Compound & Theory & Remark & Static k value \\
\hline
amorphous In71Ga14Sn8Zn7 oxide & r2SCAN & a learned potential made the glass & 16.1 \\
amorphous Al41Sr32Si27 oxide & r2SCAN & a learned potential made the glass & 8.22 \\
74HfO$_{2}$–26TiO$_{2}$ glass (mol%) & r2SCAN & a learned potential made the glass & 21.8 \\
Al$_{0.57}$Hf$_{0.43}$O$_{1.184}$N$_{0.354}$ glass & r2SCAN & a learned potential made the glass & 13.9 \\